Compound, Symmetry, System, Method, Surface energy [J/m2]
LiBi2Te4, R-3m, (10-11) surface, r2SCAN+rVV10, 0.33
PtCd21Se22, "P-1, #2", (210) face, r²SCAN, 0.38